[vdW-DF3-opt2] trigonal CuSeTe (P3m1): magnetic moment per atom = 0.00 Bohr magnetons per atom
[HSE06 hybrid DFT] tetragonal As₂Si₅Zn (P-4m2): magnetic moment per atom = 0.00 Bohr magnetons per atom